crystal & symmetry & case & functional & result \\
\hline
Rh$_{2}$Ta & Pnma, no. 62 & (001) facet, 16.5-Å-thick slab & HSE06 & DOS near E$_{F}$ (about ±0.2 eV) 0.382 states/eV per atom \\
Zn$_{3}$Hf$_{2}$ & Cmcm, no. 63 & (001) facet, 6.3-Å-thick slab & HISS & DOS near E$_{F}$ (about ±0.2 eV) 0.705 states/eV per atom \\
AlCu$_{6}$Y$_{2}$ & P$\bar{3}$m1, no. 164 & - & HSE06 & DOS near E$_{F}$ (about ±0.2 eV) 0.385 states/eV per atom \\
RuO2 & C2/m & - & HSE06 & DOS near E$_{F}$ (about ±0.2 eV) 0.311 states/eV per atom \\
Au$_{2}$ScMg & P6$_{3}$/mmc, no. 194 & (11$\bar{2}$0) facet, 11.3-Å-thick slab & HSEsol & DOS near E$_{F}$ (about ±0.2 eV) 0.544 states/eV per atom \\
TiCoPtGa & I-4m2 & - & r2SCAN & DOS near E$_{F}$ (about ±0.2 eV) 0.288 states/eV per atom; mean Fermi speed 2.612 10⁵ m/s \\
AlAu$_{3}$Pd & C2/m, no. 12 & (001) facet, 18.4-Å-thick slab & BEEF-vdW & DOS near E$_{F}$ (about ±0.2 eV) 0.343 states/eV per atom \\
FeCoPt2 & I4/mmm & (100) surface, 9.4 Å film & r2SCAN & DOS near E$_{F}$ (about ±0.2 eV) 0.629 states/eV per atom; spin polarisation of the electronic states near the Fermi level -41.39 %; maximum local spin moment 3.378 μB \\